When a Zn atom (bonded to 4 O; 3.47 Å from the defect) at interstitial H (charge -1; as a hydroxyl; nearest metals Zn at 2.5 Å, Ga at 2.7 Å, Zn at 2.7 Å, In at 2.9 Å and In at 2.9 Å) in amorphous In-Ga-Zn-O (In:Ga:Zn = 2:1:3) is calculated with HSE06 on r2SCAN geometries (remark: such values missed their lab check; a learned potential made the glass; it may ionize in a larger cell; metals trap two of the electrons, and in HSE06 such forms are almost never as stable as charge +1; includes a lasting rearrangement of the glass), the zinc-67 quadrupolar coupling C_Q is 29.6 MHz. When an F atom (in ClF; bonded to Cl, and to Hf of the surface) of reacted ClF3 (split into ClF2 (on Hf) and F (on Hf)) on amorphous HfO2 with 6.7 F per nm² (coverage 0.84 per nm²) is calculated with r2SCAN on r2SCAN+rVV10 geometries (remark: one small patch, and a learned potential made the glass; the surface is metastable, as it has a lower form; other products may be lower; less sure, as electrons probably drifted into a level that the hole pulls down), the Q_Bader of F (final state, incl. core-hole charge) is 0.06 e and the core-hole-induced increase in the adsorbate's Bader electron count (overestimates CT) is 0.22. When an N vacancy (charge 0; spin moment 1 μB; 6.0 Å into the GaN from the interface at the N face (000-1) of GaN; nearest its centre are Ga at 1.8 Å, Ga at 1.9 Å and Ga at 1.9 Å) in a stack of slab of GaN with Si3N4-covered polar faces is calculated with PBEsol on HSE06 geometries (remark: atoms' shifts narrowly missed their lab check; one small model of the interface), the defect-induced ΔE_B(N 1s) (initial state, averaged over 3 atoms 3.2 Å from the defect center, lower of 2 distinct values there) is -0.04 eV and the change in N 1s binding energy on introducing the defect (initial-state model, 4-atom average for the higher-valued of 2 kinds of site 3.2 Å from the defect centre) is 0.03 eV. We ran HSE06 hybrid DFT on Na interstitial near the amorphous Al2O3/amorphous InGa3Zn2O8 interface (1.5 Å into the amorphous InGa3Zn2O8 from interface 2, bonded to 5 O + 1 Zn at charge +1) (remark: one site in one model; shallow levels aren't counted; includes a wider rearrangement of the stack; the defect moves or rebonds away from this site) and found that its only stable charge state within the gap of amorphous InGa3Zn2O8 is 1 e. When the ligand transfer F* + SnCl2 → Cl* + SnFCl, which hands Cl to a top Si atom (originally bonded to 3 O and 1 F) on alpha-cristobalite SiO2 (101) surface bearing 4.9 F per square nanometre (1.63 nm² cell) is calculated with ωB97M-V//r2SCAN+rVV10 (remark: r2SCAN+rVV10 missed its lab check on barriers; a lower path may exist), the E(TS) − E(adsorbed state) is 1.25 eV, the energy of the TS referenced to the separated reactants is 0.68 eV, the reverse barrier from the adsorbed products is 0.48 eV and the largest cumulative energy rise from any state to a later one on the reaction and desorption pathway is 1.31 eV. We ran rev-vdW-DF2 on CH3CHCH adsorbed on the Al/Ru-terminated RuAl(110) surface (remark: this method missed its lab check; some starts fell apart, so it may be short-lived) and found that its formation energy (reference species: CH4(g), H2(g)) is 1.90 eV. We ran r2SCAN meta-GGA on a Ga atom (bonded to 4 O; 3.90 Å from the defect) at an O vacancy holding one H (charge +1; as H on metal; the missing O was bonded to 3 Ga; nearest metals Ga at 1.9 Å, Ga at 2.0 Å, Ga at 2.4 Å, Ga at 2.8 Å and Ga at 3.6 Å) in amorphous Ga2O3 (remark: such values missed their lab check; a learned potential made the glass) and found that its nuclear quadrupole coupling constant C_Q of ⁷¹Ga is -11.0 MHz and its quadrupole asymmetry parameter η is 0.64. When the gas-phase protolysis InF3 + HN(CH3)2 → In(N(CH3)2)F2 + HF is calculated with collision-limit rate theory on CCSD(T)//ωB97X-D3(BJ) (remark: the same calculation in ωB97M-V missed its lab check on rates; no saddle was found, and the real rate may be far lower; the pair may be trapped as a complex), the decadic logarithm of an upper limit on the reaction rate constant in cm³ per molecule per second at 100 °C in the high-pressure limit is -12.5, the decadic logarithm of an upper limit on the reaction rate constant in cm³ per molecule per second at 200 °C in the high-pressure limit is -12.0, the decadic logarithm of an upper limit on the reaction rate constant in cm³ per molecule per second at 300 °C in the high-pressure limit is -11.7 and the decadic logarithm of an upper limit on the reaction rate constant in cm³ per molecule per second at 400 °C in the high-pressure limit is -11.5. We ran B3LYP-D4/C-PCM on the oxidative reaction of H2O2 with the Si–H bond of the silicon model cluster SiH(SiH3)2–H in aqueous medium (6 further explicit waters, etchant at 1 mol/L, multistep oxidation) (remark: this method missed its lab check) and found that its Gibbs free energy increase at 25 °C between the two points that define the ωB97M-V barrier is 139.0 kJ mol⁻¹. We ran RPBE//r2SCAN+rVV10 on the reaction Si* + F* + Zn(C2H5)2(g) → Si(C2H5)* + ZnF(C2H5)(g) at a top Si atom (originally bonded to 3 N and 1 F) on (0001) face of beta-Si3N4 bearing 6.0 fluorine atoms and 6.0 NH per square nanometer (1.50 nm² cell) (remark: not checked against measurements) and found that its reaction energy of ligand uptake is 0.63 eV. We ran HSE06 hybrid DFT on interstitial Si near the interface of HfO2/SiO2 on Si(001) (1.3 Å into the amorphous HfO2 from interface 2, the first interface of SiO2 with HfO2, bonded to 1 Hf + 3 O at charge +2, bonded to 3 O + 1 Si at charge 0) (remark: one site in one model; shallow levels aren't counted; includes a wider rearrangement of the stack; its depth differs with its charge) and found that its stable defect charge at E_F − E_V = 0, with E_V that of Si is 2 e and its stable defect charge at the n-type limit of the Si gap (E_F = E_CBM) is 1 e. When randomly distributed substitutional F on Mo sites in cubic Mo (Im-3m) (6.0 per 100 lattice sites) is calculated with DFT (PBEsol) (remark: many defects may have changed form on relaxing), the root-mean-square displacement of atoms from their ideal lattice positions is 0.28 Å and the ε_max, largest principal strain against the volume-matched perfect crystal, in any cell, ±2 pp is 0.2 %. We ran rev-vdW-DF2//r2SCAN+rVV10 on the etch reaction MnCl2(s) + PEt3(g) → MnCl2(PEt3)(g) of periodic bulk crystal of MnCl2 (R-3m) (remark: only r2SCAN+rVV10 has a lab check's verdict) and found that its overall ΔE per removed atom is 0.73 eV. When an adlayer of hfac on Al/Cu-terminated θ-CuAl2(101) (1.88 nm² cell, hfac: hexafluoroacetylacetonate) is calculated with optB88-vdW//rev-vdW-DF2 (remark: not checked against measurements; at best metastable in rev-vdW-DF2), the adlayer energy of formation normalised per adsorbate, 3.2 adsorbates per nm², reference gases H2O, CH4, HF and H2 is 7.75 eV. We ran optB88-vdW//rev-vdW-DF2 on Ni(CH2CHCH2)2(g) + 4 SiH2I2(g) → NiSi2(s) + 2 SiI4(g) + 2 CH3CHCH2(g) + 3 H2(g) (remark: this method missed its lab check, putting depositions too far uphill) and found that its ΔE_elec of reaction is -2.79 eV, its Gibbs free energy of reaction at 200 °C and 1 bar partial pressure of each gas is -3.57 eV, its Gibbs free energy of reaction at 300 °C and 1 bar partial pressure of each gas is -3.75 eV and its Gibbs free energy of reaction at 400 °C and 1 bar partial pressure of each gas is -3.93 eV. When acetic acid adsorbed on diamond(111), with one H on each top C atom (coverage 1.14 per nm², intact) is calculated with ωB97M-V//r2SCAN+rVV10 (remark: not checked against measurements), the electronic adsorption energy ΔE_ads, exothermic negative is -0.33 eV.